* GeB₂As₄O₁₁ in C2, no. 5: HSE06 hybrid DFT (remark: without LO-TO splitting) highest phonon wavenumber at q = 0 (without LO–TO splitting) 1438 cm^-1
* ordered K₀.₅Na₀.₅InO₂ in R-3m, no. 166: r2SCAN meta-GGA mean atomic volume 13.4 Å^3/atom
* Hf₂KSbS₆ in C2/m, no. 12, temperature: 600, bands: hse06, doping: 21: Boltzmann transport at a constant relaxation time (r2SCAN's bands fitted to HSE06's, with spin-orbit coupling) Seebeck coefficient at 600 K and an electron concentration of 10²¹ cm⁻³ in the constant relaxation time approximation -170 μV/K, inertial (conductivity) effective mass at 10²¹ electrons/cm³ and 600 K 2.29 m_e, Nv*K* (n-type, n = 10²¹ cm⁻³, T = 600 K) 2.1, maximum n-type power factor at 600 K (τ = 10 fs) 35.8 μW/(cm K²), (S²σ)_max for electron doping along the highest-PF axis (CRTA, τ = 10 fs, T = 600 K) 53.0 μW/(cm K²), ratio of the maximum n-type power factor along the best axis to the worst-axis power factor at the same carrier concentration and 600 K 11.1
* (110) alpha-VNaO₃ surface: r2SCAN+rVV10 E_vac − E_VBM 7.19 eV
* benitoite-type BaSi₄O₉, temperature: 300, mass of: Ba, mass: 300.0: Boltzmann equation in r2SCAN, with Ba's mass set to 300 κl,avg (300 K, BTE, r2SCAN, mass of one element modified) 4.93 W/(m K), largest eigenvalue of κ_lat (r2SCAN, phonon BTE, T = 300 K, one element's mass altered) 8.41 W/(m K), smallest principal component of the lattice thermal conductivity tensor at 300 K from the Boltzmann transport equation with r²SCAN and a modified mass for one element 3.19 W/(m K), lattice thermal conductivity anisotropy κ_max/κ_min at 300 K with one element's mass changed (BTE, r2SCAN) 2.63, r2SCAN BTE isotope-pure κph at T = 300 K, averaged over directions, with one element assigned a different mass 5.04 W/(m K), mean phonon Γ/ω at 300 K (r2SCAN BTE, atomic mass of one species altered) 1.43 %
* calcite-type TiBO₃: r2SCAN meta-GGA density ρ 3.77 g cm⁻³, energy relative to competing phases 26 meV per atom, energy of cohesion 6.74 eV atom⁻¹
* Si5C2N4 in P31m: Slack's formula on r2SCAN's elastic constants phonon thermal conductivity at T = 300 K (Slack model) 75.0 W/(m K)
* Al₂Ba₃Sb₄ in Pnnm, no. 58: HSE06 hybrid DFT mean atomic volume 36.8 Å^3/atom
* In₂AgCa₆ in P4₂/mnm, no. 136: isotropic Eliashberg theory in r2SCAN superconducting critical temperature Tc (isotropic Migdal–Eliashberg, r2SCAN, with any spin–orbit coupling correction) 0.0 K
* MnZnS₂ in I-42d, no. 122: HSE06 hybrid DFT maximum on-site magnetic moment 4.30 μ_B, net magnetization 0.00 T, energetic preference for ferromagnetism over the lowest-lying alternative ordering -68 meV per magnetic atom
* Al₂Ru₂LaB in P4/mmm, no. 123: r2SCAN meta-GGA net magnetization 0.00 μB per atom
* YSbO4 in P-1, wavelength: 193, thickness: 1000, diameter: 30, bias: 2, gap: HSE06, bands: semilocal: HSE06, with r2SCAN's spin-orbit correction calculated photodiode band gap 4.35 eV
* ordered ZnTe₀.₅S₀.₅ in Cm, no. 8: r2SCAN meta-GGA calculated energy band gap 1.62 eV [experiment: ZnTe0.5S0.5 (alloy): band gap 2.36 eV]
* NiPSe in Pbcn: HSE06 hybrid DFT calculated min. direct gap 1.60 eV
* (111) Ru₃Ti₂Sc surface in P4/mmm, no. 123: r2SCAN meta-GGA WF 3.98 eV
* AlMoB₂O₆ in R-3, no. 148, temperature: 300: Boltzmann equation in r2SCAN average relative linewidth ⟨Γ/ω⟩ at 300 K from the r2SCAN phonon Boltzmann equation 0.61 %, ratio of coherence conductivity κc to total lattice thermal conductivity κL at 300 K (BTE with the r2SCAN functional) 0.90 %